Within revM06, Au incorporated on the Mg sublattice (Au_{Mg}) in CaMgS2O8 in No. 164 (1/6 substitution) is found to have a calculated ε(lowest unoccupied) − ε(highest occupied) of 4.365 eV, a net μ_spin per cell of 1 μ_B and a largest single-site spin moment (m_max) of 0.755 μ_B.

hexagonal TaSi2 was studied in PBEsol, where its DOS within ~0.4 eV of EF equals 0.301 states/eV per atom.

Within r2SCAN+D3(BJ)-ATM, Ru incorporated on the Mo sublattice (Ru_{Mo}) in MoP2 in No. 36 (1/12 substitution) is found to have a DOS within ~0.4 eV of EF of 0.168 states/eV per atom.

Mg4Co3IrSn4 in No. 121 was studied in vdW-DF-cx+SOC, where its net magnetization equals 0.04 μB/atom.